KAg2Sb2 [C2/m] by r2SCAN+rVV10 → states at Fermi level with spin-orbit coupling 0.29 per eV per atom
Ag2Cr2RhS6 [C2/m] by r²SCAN → mean Bader basin volume (Ag) 26.6 Å³, mean Bader basin volume (Cr) 9.3 Å³, mean Bader basin volume (Rh) 13.4 Å³, mean Bader basin volume (S) 22.7 Å³
ordered Ga1.5Al0.5O3 [P-1] by r²SCAN → electrons per atom (filled shells, Ga 4s) 0.5, band centre from the valence band top (filled shells, Ga 4s) -5.77 eV, electrons per atom (filled shells, Ga 4p) 0.7, band centre from the valence band top (filled shells, Ga 4p) -3.56 eV, electrons per atom (filled shells, Al 3p) 0.6, band centre from the valence band top (filled shells, Al 3p) -3.62 eV
CaGdO2 [R-3m] by r²SCAN → energy of formation -3.05 eV/atom
Mg3Rh3In2 [Pmmm] by r²SCAN → field gradient Vzz (In) -3.22 ×10²¹ V/m², field gradient's asymmetry (In) 0.38, quadrupole coupling size (In) 60.1 MHz, highest NQR line (In) 9.90 MHz
Nb3AlC [Cmcm] by r²SCAN → resistivity times mean free path along worst axis 45.9 ×10⁻¹⁶ Ω m²
Ba3Te2Br [C2/m] by r2SCAN+rVV10 → electrons per atom (filled shells, Ba 5p) 6.0, band centre from the Fermi level (filled shells, Ba 5p) -15.03 eV, electrons per atom (filled shells, Te 5s) 1.8, band centre from the Fermi level (filled shells, Te 5s) -11.81 eV, electrons per atom (filled shells, Te 5p) 5.4, band centre from the Fermi level (filled shells, Te 5p) -3.55 eV
NdPtSb [P63mc] by r²SCAN → plasma frequency 2.16 eV, rms Fermi velocity 4.19 ×10⁵ m/s, resistivity times mean free path 50.5 ×10⁻¹⁶ Ω m², lowest plasma frequency 1.47 eV, highest plasma frequency 2.43 eV, resistivity times mean free path along best axis 42.3 ×10⁻¹⁶ Ω m²
V2IrC [P63/mmc] by r²SCAN → colour CIELAB (L*) 86, colour CIELAB (a*) -2, colour CIELAB (b*) 5, colour CIELAB (C*) 6
RbGaGeSe3 [Cmcm] by r2SCAN+rVV10 → energy above hull 94 meV/atom, cohesive energy 3.44 eV/atom, density 4.71 g/cm³
TlLuMnSe3 [Cmcm] by r2SCAN+rVV10 → energy above hull 31 meV/atom, cohesive energy 4.39 eV/atom, density 7.14 g/cm³, formation energy with spin-orbit coupling -1.278 eV/atom
C19H14FNO2 [P-1] by HSE → calculated band gap 3.28 eV
RbCeMnSe3 [Cmcm] by r2SCAN+rVV10 → largest spin moment within a sphere 4.15 μB, best other order less best altermagnet -55 meV per magnetic atom
La2Pt3ZnP4 [P-4m2] by r²SCAN → permittivity at 633 nm (ε1) 4.3, permittivity at 633 nm (ε2) 14
Ti4GaC3 MAX phase by r²SCAN → mean Bader charge (Ti) 1.66 e, mean Bader charge (Ga) -0.94 e, mean Bader charge (C) -1.90 e
Nb5Ga2Sb [I4/mcm] by r²SCAN → interband ε2 (3 eV) 16, interband ε2 (5 eV) 9.7
BaMgGa [Pnma] by r²SCAN → unscreened plasma energy of free electrons 2.84 eV, least unscreened plasma energy over polarisations 2.46 eV, lowest plasmon 10.38 eV, sunlight absorbed by an opaque piece 46 %, daylight through a 10 nm film 26 %, width of hyperbolic range 0.00 eV
ordered ScSe0.8S0.2 [Immm] by r²SCAN → states at the Fermi level 0.60 per eV per atom
NaGaS2 [I-42d] by r²SCAN → mean Bader basin volume (Na) 10.3 Å³, mean Bader basin volume (Ga) 12.6 Å³, mean Bader basin volume (S) 34.1 Å³
La6SnGe2Te3 [C2/m] by r2SCAN+rVV10 → field gradient Vzz (Sn) -2.93 ×10²¹ V/m², field gradient's asymmetry (Sn) 0.91, field gradient Vzz (Ge) 1.17 ×10²¹ V/m², field gradient's asymmetry (Ge) 0.15, quadrupole coupling size (Ge) 5.56 MHz, highest NQR line (Ge) 0.925 MHz
LaCoSi3 [I4mm] by r²SCAN → plasma frequency 3.83 eV, rms Fermi velocity 5.03 ×10⁵ m/s, resistivity times mean free path 17.9 ×10⁻¹⁶ Ω m², lowest plasma frequency 3.50 eV, highest plasma frequency 3.98 eV, resistivity times mean free path along best axis 17.4 ×10⁻¹⁶ Ω m²
Pd2GaAs [P21/c] by r²SCAN → plasma frequency 3.79 eV, rms Fermi velocity 5.91 ×10⁵ m/s, resistivity times mean free path 21.1 ×10⁻¹⁶ Ω m², lowest plasma frequency 3.33 eV, highest plasma frequency 4.09 eV, resistivity times mean free path along best axis 18.3 ×10⁻¹⁶ Ω m²
TaMoB3 [Cmcm] by r²SCAN → volume 9.6 Å³/atom
C11H10Br2N4 [C2/c] by HSE → calculated least direct gap 3.81 eV, calculated band gap with spin-orbit coupling 3.81 eV